DFT results

1. ScAlC [Cmcm]: r2SCAN+rVV10 crystallographic density Dx 3.29 g/cm^3, formation energy with respect to competing phases 1 meV atom⁻¹, cohesive energy (E_coh) 5.84 eV/atom, DOS at the Fermi level 0.12 per eV per atom
2. CaMoB4 [Cmmm]: r2SCAN (remark: the magnetic order is undecided) net magnetic moment μ 0.00 μB/atom
3. orthorhombic magnesium metaborate [No. 60]: HSE06, of the electrons alone, at long wavelengths birefringence 0.099, index of refraction 1.601; vs experimental value: MgB2O4 (phase not stated): refractive index 1.605 (at 589 nm, least principal value)
4. monoclinic Cu1 Ho2 Sb4 [No. 12]: r2SCAN+rVV10 formation energy -0.76 eV/atom
5. hexagonal Al1 In1 O4 Si1 [No. 173]: r2SCANh formation energy -2.68 eV/atom
6. monoclinic K2 S3 Zr1 [No. 15]: r2SCAN+rVV10 formation energy -1.72 eV/atom
7. rhombohedral Cl6 K1 Sb1 [No. 166]: r2SCAN+rVV10 formation energy -1.31 eV/atom
8. orthorhombic B2 Ir2 La1 [No. 70]: r2SCAN square root of the Fermi-surface average of v_F² 4.37 10⁵ m/s
9. 6H-plumbous iodide: r2SCAN+rVV10, averaged at 300 K average hole effective mass 1.15 m0
10. hexagonal Pt2 Si3 [No. 194]: r2SCAN integrated solar absorptance A_sol of an optically flat surface 43 %, plasmonic quality factor −ε1/ε2 at 633 nm 0.03, power reflection coefficient at 633 nm 46 %, light transmittance τv of a layer of thickness 10 nm under daylight illumination 35 %, absolute reflectance anisotropy between polarizations at 633 nm 2 points, avg. imaginary dielectric constant from band-to-band transitions (800–2500 nm) 20.6
11. orthorhombic Ba1 Mg1 O5 Y2 [No. 71]: r2SCAN average volume per atom 13.8 Å^3/atom
12. tetragonal Be1 F6 [No. 139]: DD-r2SCANH calculated band-gap energy 9.63 eV
13. CaF [P4/nmm]: vdW-DF3-opt2 average volume per atom 21.2 Å^3/atom
14. orthorhombic Ca1 Zn1 [No. 63]: PBEsol bulk resistivity at room temperature 18.6 micro-ohm cm
15. monoclinic B3 Na2 O6 Rb1 [No. 9]: r2SCAN, of the electrons alone, at long wavelengths index of refraction 1.520, birefringence 0.095
16. Th3In5 [Cmcm]: PBE crystallographic density Dx 9.42 g/cm^3, formation energy with respect to competing phases -35 meV atom⁻¹, cohesive energy (E_coh) 4.16 eV/atom, DOS at the Fermi level 0.56 per eV per atom
17. cubic hafnium oxysulfide [No. 198]: DD-RSH-CAM with spin-orbit coupling calculated band-gap energy 4.22 eV
18. tetragonal Pd1 Th4 Zn1 [No. 97]: r2SCAN net magnetic moment μ 0.00 μB/atom
19. Rb2Bi2S3F2 [C2/m]: r2SCAN+rVV10 formation energy -1.57 eV/atom
20. CsCl-type thallium monochloride: r2SCAN+rVV10 (remark: without LO-TO splitting) highest-frequency Γ mode without LO–TO splitting 61 1/cm; vs experimental value: zone-centre TO phonon 63 cm⁻¹ (infrared reflectivity oscillator fit)
21. monoclinic tin(IV) oxide [No. 12], temperature: 300: Boltzmann equation in r2SCAN Tr(κL)/3 at room temperature from DFT (r2SCAN) and the Boltzmann transport equation 28.01 W/mK; vs experimental value: SnO2 (P42/mnm): thermal conductivity 30.4 W/(m K) (328 K)
22. tetragonal Pd2 Sr1 Tl2 [No. 139]: PBEsol crystallographic density Dx 9.59 g/cm^3, DOS at the Fermi level 0.41 per eV per atom
23. tetragonal B1 Be2 Cu1 S4 [No. 113]: r2SCAN net magnetic moment μ 0.00 μB/atom
24. NaCoBeH6 [P3m1]: r2SCAN high-frequency dielectric constant 3.09, lowest zone-centre optical mode frequency 119 1/cm, highest Γ-point phonon frequency including LO–TO splitting 1951 1/cm
25. BaSrNI [P2/m]: r2SCAN+rVV10 crystallographic density Dx 5.21 g/cm^3, formation energy with respect to competing phases 28 meV atom⁻¹, cohesive energy (E_coh) 3.91 eV/atom
26. Ti3O4 [I4/mmm], wavelength: 633, thickness: 10: r2SCAN minimum plasma energy over polarizations 2.28 eV, transparency bandwidth above the lowest plasmon energy 1.44 eV, power reflection coefficient at 633 nm 88 %, plasmonic quality factor −ε1/ε2 at 633 nm 2.60, CIE 1976 lightness (L*) 94, CIELAB a* -1
27. Si3Cl4F4 [P1]: r2SCAN+rVV10 formation energy -2.17 eV/atom
28. rhombohedral caesium lead fluoride: r2SCAN highest piezoelectric coupling k² for thickness-longitudinal vibration 12.6 %, piezoelectric coefficient e33 along the direction of its maximum 0.89 C/m², largest transverse piezoelectric stress coefficient e31,f of a film clamped in plane 1.06 C/m², (e31,f²/ε)_max 7.8 GPa, hydrostatic piezoelectric strain constant 9.3 pC/N, algebraically smallest principal piezoelectric strain constant under a polar-axis field -9.4 pC/N
29. orthorhombic H3 Ru1 Y1 [No. 63]: PBEsol formation energy -0.54 eV/atom
30. Bi2InPSe3 [P3m1]: rev-vdW-DF2 formation energy -0.28 eV/atom
31. Sn2SBr2 [P-3m1]: r2SCAN+rVV10 calculated Kane parameter Ep for the transition across the lowest direct bandgap 0.56 eV
32. orthorhombic Be3 Ir1 [No. 71]: r2SCAN crystallographic density Dx 9.53 g/cm^3, formation energy with respect to competing phases -1 meV atom⁻¹, cohesive energy (E_coh) 5.15 eV/atom, DOS at the Fermi level 0.11 per eV per atom